Computed values

LaAgAlSi2 (I4mm) was studied in DFT (r2SCAN), where its formation energy equals -0.36 eV atom⁻¹.
Within DFT (r2SCAN), CsAgTe (No. 187) is found to have a formation energy of -0.79 eV atom⁻¹.
Within hybrid DFT (HSE06), SbB₃N₄ (No. 115) is found to have a formation energy of -0.29 eV atom⁻¹.
Within rVV10, Sb₂O₂Se (No. 11) is found to have a formation energy of -0.91 eV atom⁻¹.
Within WC, RhPtAl₂ (No. 139) (remark: doubtful: it includes the strain energy of another functional's geometry) is found to have a formation energy of -1.02 eV atom⁻¹.
MgSn₂Te₃ (No. 164) was studied in DFT (r2SCAN), where its formation energy equals -0.48 eV atom⁻¹.
Within WC, LiC₂N₂Br (No. 12) is found to have a formation energy of 0.16 eV atom⁻¹.
Within MACE-MPA-0 (machine-learned potential), Sc2SbSe (P4/mmm) is found to have a formation energy of -1.25 eV atom⁻¹.
Nb₂Ru₂CN (No. 6) was studied in PET-OMat-S (machine-learned potential), where its formation energy equals -0.16 eV atom⁻¹.
Li₃CaRu₂Ga₆ (No. 160) was studied in hybrid DFT (HSE06), where its formation energy equals -0.37 eV atom⁻¹.
ZnInGaSe₂STe (No. 1) was studied in PET-MAD-S 1.6 (machine-learned potential), where its formation energy equals -0.72 eV atom⁻¹.
Pb₃GeSn₂S₂Se₄ (No. 38) was studied in DFT-PBEsol, where its formation energy equals -0.44 eV atom⁻¹.
Within PET-OMAD-S (machine-learned potential), ordered PdTe₁.₇₅Se₀.₂₅ (No. 156) is found to have a formation energy of -0.33 eV atom⁻¹.
ordered CuIn₀.₅Al₀.₅Se₀.₅S₁.₅ (No. 1) was studied in r²SCAN+D3(BJ)-ATM, where its formation energy equals -0.80 eV atom⁻¹.
Within SevenNet-0 (machine-learned potential), CuAlSeS (Cc) is found to have a formation energy of -0.73 eV atom⁻¹.
BiTaS4 (I41/a) was studied in DFT (r2SCAN), where its formation energy equals -0.66 eV atom⁻¹.
Within hybrid DFT (HSE06), ZrMoTe₄ (No. 59) (remark: doubtful: it includes the strain energy of another functional's geometry) is found to have a formation energy of -0.55 eV atom⁻¹.
Within SCAN, MgP₂ (No. 98) is found to have a formation energy of -0.47 eV atom⁻¹.
Within DFT (r2SCAN), WTiMo₂S₈ (No. 187) (remark: doubtful: it includes the strain energy of another functional's geometry) is found to have a formation energy of -1.06 eV atom⁻¹.
Within SevenNet-l3i5 (machine-learned potential), MgZn3S3Se (Amm2) is found to have a formation energy of -0.94 eV atom⁻¹.
SrGeSe₂ (No. 8) was studied in DFT-PBEsol, where its formation energy equals -1.11 eV atom⁻¹.
Ti₃S (No. 63) was studied in MACE-MPA-0 (machine-learned potential), where its formation energy equals -0.84 eV atom⁻¹.
InAlO3 (R-3) was studied in DFT-PBEsol, where its formation energy equals -2.32 eV atom⁻¹.
BiYF6 (Fm-3m) was studied in DFT (LDA), where its formation energy equals -3.39 eV atom⁻¹.
Within DFT (r2SCAN), BaMgGa₃ (No. 119) is found to have a formation energy of -0.45 eV atom⁻¹.
Within SevenNet-l3i5 (machine-learned potential), TaIrRhNi (No. 47) is found to have a formation energy of -0.54 eV atom⁻¹.
Pb₂SrS₃ (No. 164) was studied in MS0, where its formation energy equals -1.11 eV atom⁻¹.
Within SOGGA11, SrAu₂Ga (No. 166) is found to have a formation energy of -0.54 eV atom⁻¹.
ordered Ta₁.₅Nb₀.₅WRu (No. 25) was studied in DFT-PBEsol, where its formation energy equals -0.25 eV atom⁻¹.
Mn₃FeCo₂Ni₂ (No. 21) was studied in DFT (r2SCAN) (remark: doubtful: it relaxed to a cell whose proportions differ from the given one's by over 8%), where its formation energy equals -0.06 eV atom⁻¹.
CaMgS2 (Cmcm) was studied in PET-OMAD-S+D3(BJ) (machine-learned potential), where its formation energy equals -1.90 eV atom⁻¹.
KCaSb (P63/mmc) was studied in PET-OMAD-S (machine-learned potential), where its formation energy equals -0.77 eV atom⁻¹.